Calculated properties

* MoRu2 (space group Cmcm), (010) slab: r²SCAN work function 4.4 eV